First-principles data

Crystal  Space group  Theory  Mean atomic volume [Å³/atom]
Nb₂V₄Ga₃C₃ (niobium vanadium gallium carbide)  C2/c  DFT-r2SCAN  12.6